Calculations on BaMgSn2Se6 (C2/m) with r²SCAN yield a volume of 28.8 Å³ per atom.
With r²SCAN+U, we obtain for BaMnTaO5 (C2/m) a formation energy of -2.93 eV per atom.
Calculations on the (10-1) face of Nb2VSe9 (P2_1/m) with r²SCAN+rVV10 yield a work function of 5.12 eV.
Calculations on YVI5 (P2/c) with r²SCAN+U+rVV10 yield a density of 4.85 g/cm³ and an energy above competing phases of 9 meV/atom.
With r²SCAN, we obtain for the (105) face of TiVN2 (I4_1/amd) a work function of 3.07 eV.
With r²SCAN+U, we obtain for CoRh3O6 (P-3m1) a volume of 11.0 Å³ per atom.
Calculations on Nb2CoB2 (P4/mbm) with PBEsol+DMFT at 600 K with a fixed double counting, paramagnetic yield a paramagnet's gap by DMFT of 0.0 eV, a mass enhancement by DMFT of 2.74, an electronic heat capacity coefficient γ by DMFT, per formula unit of 59.7 mJ/(mol K²), a largest instantaneous local moment along one axis by DMFT of 1.70 μB and a paramagnet's largest lasting local moment along one axis by DMFT of 1.08 μB.
Calculations on MnCuAl2 (P4/mmm) with r²SCAN yield a formation energy of -0.28 eV per atom.
With r²SCAN, we obtain for Sr2O(SO4) (C2/m) a formation energy of -2.48 eV per atom.
With r²SCAN, we obtain for CrOs2Rh2 (R-3m) a formation energy of -0.03 eV per atom.
Calculations on CuHfSnO5 (Cc) with r²SCAN+rVV10 yield a formation energy of -2.23 eV per atom.
Calculations on Li2MoTe3 (Cmc21) with r²SCAN yield a formation energy of -0.69 eV per atom.